We ran DFT-HSE06 on monoclinic LaYMo2N6 (lanthanum yttrium molybdenum nitride) (space group Pm, No. 6) (remark: doubtful: the cell and its end members may not have kept one structure) and found that its formation energy referenced to the P21/m phases of YMoN3 and LaMoN3 is 17.46 meV/atom.